compound & symmetry & system & theory & E$_{surf}$ [J/m²] \\
\hline
TaWVC$_3$ (11$\bar{2}$0) surface & #156 & 4.6 Å thick & GGA-PBEsol & 3.27 \\
SnAuPd$_4$ (110) surface & #12 & 14.2 Å thick & r²SCAN & 1.50 \\